Simulation summary

CsKPaF6 (P-31c) / r2SCAN meta-GGA / splitting between the top valence band and the next same-spin band 0.00 eV
IrRhSn2Ta2 (Pm, #6), 119Sn Mössbauer parameters / r2SCAN meta-GGA / ⟨δ⟩ relative to CaSnO3 or SnO2 1.35 mm/s
C9H16CuN2O7 (P-1, #2) / r2SCAN+rVV10 shifted to the HSE06 gap / lowest photon energy with direct absorption coefficient α_dir ≥ 1 μm⁻¹ 5.32 eV / computed E_onset − E_g 1.06 eV / lowest photon energy with direct absorption coefficient α_dir ≥ 10 μm⁻¹ 6.18 eV / direct absorption coefficient at 589 nm 0.00 per μm / ideal solar conversion efficiency of a 0.5 micron thick PV cell without phonon-assisted absorption 0.0 %
monoclinic double perovskite MnO6Sr2Te / r2SCAN+U / shear modulus of elasticity 62.6 GPa / Young's modulus 162 GPa / Poisson's coefficient ν 0.30 / theoretical density 5.78 g cm⁻³ / bulk modulus of elasticity 134 GPa / A^U 0.13
sodium aluminum tungstate (C2/c, #15) / r2SCAN meta-GGA / a-axis electron effective mass 2.2 m_0 / conduction-band effective mass along b 2.5 m_0
AlAs2Cs2Na (Ibam, #72) / r2SCAN+rVV10 / conduction-band density-of-states effective mass 0.66 m_0 / CB effective density of states at room temperature 1.3e+19 cm^-3 / ΔE to next CB 0.09 eV / hole mass 2.1 m_0 / density-of-states mass m_d* for holes 3.7 m_0 / VB effective density of states at room temperature 1.8e+20 cm^-3
CHfScSn (P-3m1, #164) / r2SCAN meta-GGA / ε_2 at 3 eV excluding the intraband (Drude) term 11 / ε_2 at 5 eV excluding the intraband (Drude) term 10
AlRu2Sb (Fm-3m, #225) / r2SCAN meta-GGA / Ru 4d PDOS at E_F (states/eV/Ru atom) 0.11 / Al 3p PDOS at E_F (states/eV/Al atom) 0.032 / Sb 5s PDOS at E_F (states/eV/Sb atom) 0.039 / Sb 5p PDOS at E_F (states/eV/Sb atom) 0.028
Mg4MnTe5 (I-4, #82) / r2SCAN+rVV10 / conduction-band effective mass 1.70 m_0
YAu3Al (P21/m) / r2SCAN meta-GGA / shear modulus of elasticity 28.3 GPa / Young's modulus 78.4 GPa / Poisson's coefficient ν 0.39 / theoretical density 12.1 g cm⁻³ / bulk modulus of elasticity 115 GPa / A^U 3.4
Ba4CuIrZn2 (P-6m2, #187) / r2SCAN+rVV10 / number of electrons in occupied 5p states per Ba atom 6.0 / occupied Ba 5p band center relative to the Fermi level -14.23 eV / number of electrons in occupied 5d states per Ir atom 8.8 / occupied Ir 5d band center relative to the Fermi level -2.04 eV / number of electrons in occupied 3d states per Cu atom 9.9 / occupied Cu 3d band center relative to the Fermi level -3.09 eV
LiNdGe (P-62m) / r2SCAN meta-GGA / solar energy absorption of an opaque layer 52 % / luminous transmittance of a 10 nm thick film 20 % / spectral width of the indefinite-permittivity range 0.00 eV / mean interband ε″ (800–2500 nm) 13